{"formula": "manganese oxide (Mn₉O₁₀)", "sg": "P2, monoclinic", "xc": "r²SCAN+U", "maximum local magnetic moment [μ_B]": 4.03, "saturation magnetization [T]": 0.00, "FM stabilisation energy against the most favourable competing order [meV per magnetic atom]": -103}
{"formula": "strontium lutetium aluminum oxide (SrLuAlO₄)", "sg": "C2/m, monoclinic", "xc": "DFT-r2SCAN", "net spin moment [μB per atom]": 0.00}
{"formula": "CoTe₂I₄", "sg": "P2/c, monoclinic", "xc": "r²SCAN+U+rVV10", "volume per atom [A^3/atom]": 36.4}
{"formula": "potassium telluride (K₂Te₅)", "sg": "Cmcm, orthorhombic", "xc": "r²SCAN+rVV10", "ΔE vs. competing phases [meV/atom]": -4}
{"formula": "manganese protactinium oxide (MnPa₂O₆)", "sg": "Cmcm, orthorhombic", "xc": "r²SCAN+U", "volume per atom [A^3/atom]": 12.6}
{"formula": "nickel niobium nitride (NiNb₃N₂)", "sg": "P6̄m2, hexagonal", "xc": "DFT-r2SCAN", "calculated bandgap [eV]": 0.00}
{"formula": "lithium nickel aluminum oxide (LiNi₂AlO₆)", "sg": "C2/m, monoclinic", "xc": "r²SCAN+rVV10", "volume per atom [A^3/atom]": 9.2}
{"formula": "PbNa₂P₄O₁₂", "sg": "I4/mcm, tetragonal", "xc": "DFT-r2SCAN", "net spin moment [μB per atom]": 0.00}
{"formula": "thallium uranium oxide (Tl₆UO₁₂)", "sg": "R3̄, rhombohedral", "xc": "DFT-PBEsol", "ΔH_f [eV per atom]": -1.20}
{"formula": "cesium thallium molybdenum fluoride (Cs₂TlMoF₆)", "sg": "Fm3̄m, cubic", "xc": "r²SCAN+U", "calculated bandgap [eV]": 4.01}
{"formula": "manganese iron iridium silicide (Mn₂FeIrSi)", "sg": "P2₁, monoclinic", "xc": "DFT-r2SCAN", "ΔH_f [eV per atom]": -0.40}
{"formula": "zinc manganese oxide (ZnMn₄O₈)", "sg": "Cm, monoclinic", "xc": "r²SCAN+U", "net spin moment [μB per atom]": 0.00}
{"formula": "PdIF", "sg": "Pc, monoclinic", "xc": "DFT-HSE06", "calculated bandgap [eV]": 1.23}
{"formula": "MnFe2TcO6", "sg": "Pc", "case": "transition: Néel", "xc": "r²SCAN linear response", "Curie-Weiss temperature from linear response [K]": -992, "magnon band width W_mag (linear-response method) [meV]": 188, "linear-response magnon speed [km/s]": 36.3}
{"formula": "HgReCl6", "sg": "P312", "xc": "r²SCAN+rVV10", "volume per atom [A^3/atom]": 26.4}
{"formula": "intermetallic Nd₂Zn₁₇", "sg": "R3̄m, rhombohedral", "xc": "DFT-r2SCAN", "remark": "4f levels left out", "calculated bandgap [eV]": 0.00}
{"formula": "NbAuAl", "sg": "Cmcm", "xc": "DFT-r2SCAN", "G-modulus [GPa]": 88, "E-modulus [GPa]": 227}
{"formula": "calcium heptafluorotantalate", "sg": "Imma, orthorhombic", "xc": "DFT-HSE06", "calculated lowest direct bandgap [eV]": 7.04, "calculated density [g/cm3]": 2.90}
{"formula": "intermetallic Sr₂Pt₂Hg", "sg": "Immm, orthorhombic", "xc": "DFT-r2SCAN", "calculated density [g/cm3]": 10.23, "ΔE vs. competing phases [meV/atom]": 5, "cohesive energy (E_coh) [eV per atom]": 3.90, "DOS at the Fermi level [per eV per atom]": 0.45}
{"formula": "ZnPb₂TeO₆", "sg": "R3̄, rhombohedral", "xc": "DFT-HSE06", "calculated bandgap [eV]": 2.96}
{"formula": "lithium europium chloride (LiEuCl₃)", "sg": "Pnma, orthorhombic", "xc": "DFT-r2SCAN", "ΔH_f [eV per atom]": -2.48}
{"formula": "Ga₄B₉N₉Se₄", "sg": "P3m1, trigonal", "xc": "DFT-HSE06", "calculated bandgap [eV]": 2.97}
{"formula": "ScNaGe₂O₆", "sg": "Pmc2₁, orthorhombic", "case": "nonmagnetic calculation", "xc": "DFT-r2SCAN", "calculated bandgap [eV]": 3.69}
{"formula": "Ti3HgO", "sg": "Pm-3m", "xc": "DFT-PBEsol", "ΔH_f [eV per atom]": -1.24}